amorphous indium gallium zinc oxide with an atomic ratio of In:Ga:Zn = 3:2:1, O atom (bonded to 1 In, 1 Ga and 1 Zn; 3.43 Å from the defect) at an O vacancy (charge 0; the missing O was bonded to 1 In and 2 Ga; nearest metals Ga at 1.5 Å, Ga at 1.7 Å, In at 2.7 Å, Ga at 3.3 Å and Zn at 3.6 Å)
functional: r2SCAN
remark: not checked against measurements; a learned potential made the glass; with the core hole its sign may differ
initial-state O 1s binding-energy shift (relative to its element's mean in the defect-free film): 0.29 eV
initial-state O 1s binding-energy shift (relative to the same atom without the defect): -0.10 eV

a-GaZnO (Ga:Zn = 2:1), O atom (bonded to 2 Ga and 1 Zn; 3.57 Å from the defect) at an O vacancy (charge +2; the missing O was bonded to 2 Ga and 1 Zn; nearest metals Ga at 1.9 Å, Ga at 2.2 Å, Zn at 2.5 Å, Ga at 3.4 Å and Ga at 3.5 Å)
functional: r2SCAN
remark: not checked against measurements; a learned potential made the glass; without the cell's charged background, about 0.2 eV higher per unit of positive charge; with the core hole its sign may differ
initial-state O 1s binding-energy shift (relative to its element's mean in the defect-free film): -0.25 eV
initial-state O 1s binding-energy shift (relative to the same atom without the defect): 0.00 eV

a-InGaO (In:Ga = 1:5), O atom (bonded to 2 In and 2 Ga; 2.68 Å from the defect) at an O vacancy holding two H (charge 0; as two H on metals; the missing O was bonded to 3 Ga; nearest metals Ga at 2.0 Å, Ga at 2.1 Å, Ga at 2.5 Å, Ga at 3.4 Å and In at 3.5 Å)
functional: r2SCAN
remark: not checked against measurements; a learned potential made the glass; with the core hole its sign may differ
initial-state O 1s binding-energy shift (relative to its element's mean in the defect-free film): -0.20 eV
initial-state O 1s binding-energy shift (relative to the same atom without the defect): -0.12 eV

amorphous indium gallium zinc oxide with an atomic ratio of In:Ga:Zn = 2:1:1, O atom (bonded to 3 In and 1 Zn; to 2 In and 1 Zn without the defect; 2.90 Å from the defect) at interstitial H (charge -1; as H on metal; nearest metals In at 1.8 Å, In at 2.7 Å, Zn at 2.8 Å, Zn at 2.9 Å and Zn at 3.5 Å)
functional: r2SCAN
remark: not checked against measurements; a learned potential made the glass; usually not the lowest form at this charge; without the cell's charged background, about 0.2 eV higher per unit of positive charge; with the core hole its sign may differ
initial-state O 1s binding-energy shift (relative to its element's mean in the defect-free film): -0.10 eV
initial-state O 1s binding-energy shift (relative to the same atom without the defect): 0.23 eV